{"formula": "IrZn₄", "sg": "I4/m, #87", "case": "193Ir Mössbauer parameters", "xc": "r²SCAN", "electric quadrupole splitting at the iridium nucleus [mm/s]": 1.75, "main component V_zz of the EFG tensor at Ir [×10²¹ V/m²]": 11.4, "iridium electric field gradient (EFG) asymmetry parameter": 0.00}
{"formula": "Cr₅Rh", "sg": "P4/mmm, #123", "xc": "r2SCAN + spin-orbit coupling", "orbital contribution to the Rh magnetic moment with spins oriented along the a axis [Bohr magnetons]": -0.026}
{"formula": "FeRhIr₂", "sg": "I4/mmm, #139", "xc": "r²SCAN", "magnitude of the Ir quadrupole coupling constant [MHz]": 81.6, "Ir NQR frequency ν_NQR (highest line) [MHz]": 40.8}
{"formula": "Ta₃NbAu", "sg": "P1̄, #2", "case": "197Au Mössbauer parameters", "xc": "r²SCAN", "electric quadrupole splitting at the gold nucleus [mm/s]": -1.02, "main component V_zz of the EFG tensor at Au [×10²¹ V/m²]": -9.39, "gold electric field gradient (EFG) asymmetry parameter": 0.36}